- CeSn3O8 (Pm-3m, #221): r²SCAN calculated band gap 0.99 eV
- YClIBr (C2, #5): r²SCAN+D3(BJ) highest zone-centre vibration of the computed cell 258.9 cm⁻¹, energy of mixing from YClBr2 and YClI2 in the C2/m structure 2.837 meV/atom
- Ba2TiNbO6 (Fm-3m), at 6 GPa: r²SCAN electron-phonon coupling constant λ 0.178, electrons' mean free path at 300 K 14.48 nm
- FeB-type TiSi (Pnma): SevenNet-0 (machine-learned potential) volume 14.9 Å³ per atom
- cristobalite-type BAsO4 (I-4, #82), -1.2% biaxial strain in the (110) plane: PBEsol energy relative to the unstrained cell 1.585 meV/atom, mean in-plane stress, positive in tension -1.474 GPa
- Na2AgP (Cmcm, #63): PET-OMAD-S+D3(BJ) (machine-learned potential) (remark: without LO-TO splitting) highest zone-center phonon frequency 343 cm⁻¹
- GaAl3N3As (Pm, #6), +1.6% uniaxial strain along [100], other dimensions held: r²SCAN mean distance to the nearest neighbour 1.974 Å, shortest distance from N to its first shell of neighbours 1.866 Å, longest distance from N to its first shell of neighbours 2.157 Å
- Nb2MoPt (P4/mmm, #123): PBEsol lowest optical phonon at the zone centre (negative if imaginary) 115.8 cm⁻¹